magnetoplumbite-type strontium hexagallate by r2SCAN+rVV10 → average volume per atom 10.3 Å^3/atom
NiAs-type scandium monotelluride (#194) by DFT (r2SCAN) → K$_{0}$ 67 GPa
NaHf$_{3}$N$_{4}$ (#221) by r2SCAN, from the Fermi surface → average plasma frequency ω$_{p}$ 5.20 eV
Y3PtO (Cmcm) by DFT (r2SCAN) → ΔH$_{f}$ -1.83 eV atom⁻¹